RuMoSi (space group F$\bar{4}$3m, cubic) was studied in GGA-PBEsol, where its formation energy per atom equals -0.24 eV per atom. Within GGA-PBEsol, MoTaCO (space group P3m1, trigonal) is found to have a formation energy per atom of -0.85 eV per atom. Within r²SCAN, MoHf$_{3}$N$_{4}$ (space group P$\bar{6}$m2, hexagonal) is found to have a formation energy per atom of -1.37 eV per atom. SnS (stannous sulfide) (space group P4$_{2}$/mmc, tetragonal) was studied in GGA-PBE (remark: doubtful: it includes the strain energy of another functional's geometry), where its formation energy per atom equals -0.14 eV per atom. Measurements on SnS (Pnma) find a formation enthalpy of -24.3 kcal/mol (298 K). Within PW91, Cd$_{2}$MgTe$_{3}$ (space group P3m1, trigonal) is found to have a formation energy per atom of -0.54 eV per atom. Within GGA-PBEsol, Al$_{2}$RhIr (space group P3m1, trigonal) is found to have a formation energy per atom of -0.32 eV per atom. Within r²SCAN, ordered Mg$_{0.5}$Zn$_{0.5}$Se (space group P3m1, trigonal) is found to have a formation energy per atom of -1.14 eV per atom. ordered Ta$_{0.75}$Nb$_{0.25}$C (space group P4/mmm, tetragonal) was studied in PET-OMat-S (machine-learned potential), where its formation energy per atom equals -0.61 eV per atom. Within PW91, cubic trivanadium silicide is found to have a formation energy per atom of -0.45 eV per atom. Measurements on it find a formation enthalpy of -36 kcal/mol (298 K). PdNa$_{2}$H$_{2}$ (space group I4/mmm, tetragonal) was studied in r²SCAN, where its formation energy per atom equals -0.32 eV per atom. Within LAK, WAlCN (space group P3m1, trigonal) (remark: doubtful: it includes the strain energy of another functional's geometry) is found to have a formation energy per atom of -0.30 eV per atom. Pt$_{2}$Sc (space group Fd$\bar{3}$m, cubic) was studied in GGA-PBEsol, where its formation energy per atom equals -0.95 eV per atom. Within GGA-PBEsol, TiZrVN$_{3}$ (space group I4mm, tetragonal) is found to have a formation energy per atom of -1.59 eV per atom. Within r²SCAN, Zr2CP (space group P-3m1) is found to have a formation energy per atom of -1.10 eV per atom. W2VN3 (space group P-6m2) was studied in r²SCAN, where its formation energy per atom equals -0.60 eV per atom. Within GGA-PBEsol, Sr$_{4}$Te$_{3}$O (space group Pm$\bar{3}$m, cubic) is found to have a formation energy per atom of -1.65 eV per atom. Ni$_{2}$Si (dinickel silicide) (space group I4/mmm, tetragonal) was studied in r²SCAN, where its formation energy per atom equals -0.38 eV per atom. In experiments on Ni2Si (Pnma), the formation enthalpy is -33.6 kcal/mol (298 K). Within PET-OMAD-S (machine-learned potential), BeCdSSe (space group R3m, rhombohedral) is found to have a formation energy per atom of -0.69 eV per atom. NaN3 (space group C2/m) was studied in r²SCAN (remark: doubtful), where its formation energy per atom equals -0.18 eV per atom. As measured, NaN3 (R-3m) has a formation enthalpy of 21.7 kJ/mol (298.15 K). TaMo3N4 (space group P-6m2) was studied in r²SCAN, where its formation energy per atom equals -0.70 eV per atom. Within PET-OMAD-S (machine-learned potential), YB$_{2}$C$_{2}$ (space group P4/mbm, tetragonal) is found to have a formation energy per atom of -0.50 eV per atom. Pb$_{2}$BaAs$_{2}$ (space group P$\bar{3}$m1, trigonal) was studied in PET-OMAD-S (machine-learned potential), where its formation energy per atom equals -0.41 eV per atom. Pd$_{2}$Si (dipalladium silicide) (space group Fm$\bar{3}$m, cubic) was studied in r²SCAN, where its formation energy per atom equals -0.63 eV per atom. In the lab, Pd2Si (P-62m) shows a formation enthalpy of -240 kJ/mol (298 K). Within PET-OMat-S (machine-learned potential), LaCl$_{3}$ (lanthanum trichloride) (space group Fm$\bar{3}$m, cubic) is found to have a formation energy per atom of -2.25 eV per atom. As measured, LaCl3 (P63/m) has a formation enthalpy of -1104 kJ/mol. Within GGA-PBE, CuTaW2 (space group P4mm) is found to have a formation energy per atom of 0.16 eV per atom. Within r²SCAN, MoWC (space group I$\bar{4}$m2, tetragonal) is found to have a formation energy per atom of -0.06 eV per atom. Within r²SCAN, NbZr$_{3}$N$_{4}$ (space group Pm$\bar{3}$m, cubic) is found to have a formation energy per atom of -1.72 eV per atom. Within r²SCAN, AlB$_{2}$N$_{2}$P (space group P3m1, trigonal) is found to have a formation energy per atom of -0.73 eV per atom. Within PET-MAD-S 1.6 (machine-learned potential), ZrTa2C3 (space group P-3m1) is found to have a formation energy per atom of -0.86 eV per atom. Within PET-OMAD-S (machine-learned potential), CsCl-type HgLu (space group Pm$\bar{3}$m, cubic) is found to have a formation energy per atom of -0.57 eV per atom. Within PET-OMAD-S (machine-learned potential), Al$_{4}$CuRu (space group I422, tetragonal) is found to have a formation energy per atom of -0.33 eV per atom. scheelite-type barium molybdate(VI) was studied in DFT-LDA, where its formation energy per atom equals -2.83 eV per atom. Experiment gives it a formation enthalpy of -368.5 kcal/mol (298 K).